Calculated properties

NbTaWMo (Pmmm, No. 47)
functional: DFT (PBEsol)
remark: without LO-TO splitting
highest optical phonon frequency at Γ: 254 1/cm

HfTiTaN₃ (I4mm, No. 107)
functional: SG4
average volume per atom: 10.5 Å^3/atom

Lu₃Bi₂SbO₆ (C2/m, No. 12)
functional: HSE06 hybrid DFT
energy of mixing ΔE_mix (reference states: LuBiO₂ and LuSbO₂, both in space group R3̄m): 0.166 meV atom⁻¹

Mg₂Sc₂Ir₄B (I4/mmm, No. 139)
functional: r2SCAN meta-GGA
density of states within about 0.2 eV of the Fermi energy: 0.246 states/eV per atom

Sr₂PBr (I4₁/amd, No. 141)
functional: GLLB-SC
electron effective mass: 0.45 m₀

ScHfAl (P4/nmm, No. 129)
functional: DFT (PBEsol)
average volume per atom: 21.4 Å^3/atom

TaAg2Ga3 (P4mm), on the lattice of TaAg2Al3
functional: DFT (PBEsol)
remark: without LO-TO splitting
highest optical phonon frequency at Γ: 211 1/cm

BaSr₃Ca₄Sb₄ (Amm2, No. 38)
functional: r2SCAN meta-GGA
remark: doubtful: the gap is so narrow that the bands may be inverted
harmonic mean of the directional hole effective masses: 1.854 m₀

K2NiF2Br2 (C2/m)
functional: r2SCAN meta-GGA
remark: doubtful
harmonic mean of the directional hole effective masses: 3.150 m₀

VRuIrGa (F4̄3m, No. 216)
functional: r2SCAN+SOC
calculated Eg: 0.00 eV

InGa₂Al₂Sb₅ (I4̄m2, No. 119)
functional: TASK
electron effective mass: 0.08 m₀

TaAu (Cmcm, No. 63)
functional: DFT (PBEsol)
remark: without LO-TO splitting
highest optical phonon frequency at Γ: 180 1/cm

In₂GaP₃ (P3m1, No. 156)
functional: PET-OMat-S (machine-learned potential)
average lattice thermal conductivity at 300 K: 33.47 W/m-K
κL perpendicular to c at 300 K: 34.11 W/m-K
lattice thermal conductivity parallel to c (300 K): 32.18 W/m-K
directionally averaged lattice thermal conductivity at 300 K without isotope scattering: 33.93 W/m-K

FeCo₂In₂Ga₂ (Fmmm, No. 69)
functional: SevenNet-l3i5 (machine-learned potential)
arithmetic mean of the Voigt and Reuss shear moduli: 43.17 GPa
VRH Young's modulus: 114.1 GPa
highest zone-center phonon frequency of the computed cell: 283.8 1/cm
energy of mixing ΔE_mix (reference states: FeCo₂In₄ and FeCo₂Ga₄, both in space group I4/mmm): 50.42 meV atom⁻¹
VRH Poisson's ratio: 0.322
polycrystalline longitudinal elastic wave velocity vl: 4.444 km s⁻¹

Ti₃Mo₅ (Amm2, No. 38)
functional: r2SCAN meta-GGA
crystal density: 8.192 g/cc
average nearest-neighbor distance ⟨dNN⟩: 2.705 Å
lattice parameter a: 3.150 Å
unit-cell edge length b: 12.62 Å
unit-cell parameter c: 6.356 Å
average Ti-site bond length (14 nearest neighbors): 2.935 Å

In₃AlP₃Sb (Cm, No. 8)
functional: r2SCAN+D3(BJ)
ΔHf: -0.34 eV atom⁻¹

Hg₆S₂Te₃Se (P1, No. 1)
functional: DFT (PBEsol)
average volume per atom: 30.2 Å^3/atom

HfTaCSb (P-6m2)
functional: HSE03+SOC
average volume per atom: 16.4 Å^3/atom

ZrZn₅ (Cmmm, No. 65)
functional: PET-OMat-S (machine-learned potential)
average volume per atom: 16.2 Å^3/atom

CSi₃ (P6̄m2, No. 187), (0001) in-plane biaxial strain of +0.75%
functional: MEAM (force field)
strain-induced change in total energy: 2.229 meV atom⁻¹
mean in-plane stress σ∥ (positive = tensile): 3.125 GPa

Lu2Ge2O7 (C2/m)
functional: DFT (PBEsol)
ΔHf: -2.67 eV atom⁻¹

TaTiSi (Cmcm, No. 63)
functional: r2SCAN+rVV10
ΔHf: -0.54 eV atom⁻¹

LiNbO3-type zinc metastannate
functional: r2SCAN meta-GGA
remark: without LO-TO splitting
highest optical phonon frequency at Γ: 701 1/cm

HfWC (P31m, No. 157)
functional: PET-OMAD-S (machine-learned potential)
lowest ω_opt(Γ) (< 0 if imaginary): 99.93 1/cm